Simulation summary

1. a shorted capacitor of polar (Pca21) ZrO2 (001) between W(110) electrodes, 8 cation planes thick, bcc W strained to fit the film, abrupt single-domain model, polarization counted from cubic fluorite, with 1/2 O removed and 1/2 F added for each outermost cation at its top interface, polarized toward the top interface, at the interface that the polarization points toward: r2SCAN+rVV10 (remark: not checked against measurements) distance along the interface normal from the film's last cations to the 1st electrode layer 2.57 angstrom, buckling of the first electrode layer 0.33 angstrom, σ$_{Bader}$ (electrode half next to the interface) -0.95 e/nm², mean F Bader charge (outermost F sites of the film) -0.81 e, mean O Bader charge (outermost O sites of the film) -1.28 e, greatest out-of-plane protrusion of the film's F atoms past its interfacial cation layer 0.45 angstrom